DFT results

| formula | system | theory | remark | initial-state ΔBE(La 3d) vs. defect-free crystal (single atom at r = 5.4 Å from defect center) [eV] | initial-state ΔBE(La 3d) vs. defect-free crystal (single atom at r = 5.5 Å from defect center) [eV] |
|---|---|---|---|---|---|
| A-La2O3 | complex formed by an O vacancy and Ge replacing La, charge state +1, at the O site coordinated by 4 La at 2.37–2.45 Å | r2SCAN | such values missed their lab check, which had only other elements | 0.23 | -0.23 |